Simulation summary

With TASK, we obtain for an arsenic vacancy with F added, close to the interface between Al2O3 and In-terminated InAs(001) (2.0 Å into the InAs from interface 1, the upper cation-terminated (001) face of InAs against Al2O3) (remark: one site in one model; one charge is only metastable; includes a wider rearrangement of the stack; its depth differs with its charge; the same calculation in HSE06 missed its lab check) a transition level above valence band of InAs (+2/+1) of 0.65 eV.